[r2SCAN on r2SCAN+rVV10 geometries] adsorbate-free Ru (0001) facet, adsorbed product of the step C5H5* → C5H4* + H* (earlier: Cp is adsorbed alone), θ = 0.99 nm⁻² (remark: the product may have lower forms): work function (WF) of the surface with the adsorbed species = 4.42 eV
[B2GP-PLYP-D3(BJ)//ωB97X-D3(BJ)] the gas-phase dissociative electron attachment e⁻ + MnCl(CO)3 → Mn(CO)3 + Cl⁻ (remark: not checked against measurements; the double hybrid and the other functionals disagree; spin-contaminated): thermodynamic energy threshold E_thr at 0 K = 1.44 eV
[CCSD(T)//ωB97X-D3(BJ)] gas-phase dissociative electron attachment e⁻ + Ni(EtCp) → Ni + EtCp⁻ (remark: not checked against measurements): thermodynamic energy threshold E_thr at 0 K = 1.48 eV
[PBE0-D3(BJ)//ωB97X-D3(BJ)] gas-phase dissociation AlMe2(NiPr2) → AlMe2 + NiPr2 (remark: not checked against measurements): BDE(0 K) = 3.76 eV